formula & symmetry & method & remark & heat of formation [eV per atom] & measured \\
\hline
tetragonal K2RbS4W & I-42m & DFT-HSE06 & - & -1.0 & - \\
Li5Pd & P-62m & SCAN+rVV10 & - & -0.2 & - \\
tetragonal AgCuHgS4Sn & I-4 & GAM & - & -0.2 & - \\
monoclinic C2Mo3 & C2/m & DFT-HSE06 & doubtful: it includes the strain energy of another functional's geometry & 0.0 & C2Mo3 (phase not stated): formation enthalpy = -64 kJ/mol \\